Within r2SCAN, cubic InAgScLi (F-43m) is found to have a wavelength (dip in reflectance) of 470 nm and a reflectance (dip in reflectance) of 40 %.
KBaBiPoO6 (P21/m) was studied in r2SCAN, where its wavelength (dip in reflectance) equals 400 nm and its reflectance (dip in reflectance) equals 11 %.
tetragonal Ni2MgLa2 (P4/mbm) was studied in r2SCAN, where its wavelength (dip in reflectance) equals 600 nm and its reflectance (dip in reflectance) equals 57 %.
orthorhombic Zn5Ir6Ti (Cmmm) was studied in r2SCAN, where its wavelength (dip in reflectance) equals 650 nm and its reflectance (dip in reflectance) equals 45 %.
rhombohedral AuSc3N (R-3c) was studied in r2SCAN, where its wavelength (dip in reflectance) equals 650 nm and its reflectance (dip in reflectance) equals 36 %.
Within r2SCAN, TiCrP (P-62m) is found to have a wavelength (dip in reflectance) of 550 nm and a reflectance (dip in reflectance) of 56 %.
orthorhombic Ir2LaB2 (Fddd) was studied in r2SCAN, where its wavelength (dip in reflectance) equals 690 nm and its reflectance (dip in reflectance) equals 33 %.
orthorhombic CuSrBaSi3 (Fmmm) was studied in r2SCAN, where its wavelength (dip in reflectance) equals 620 nm and its reflectance (dip in reflectance) equals 36 %.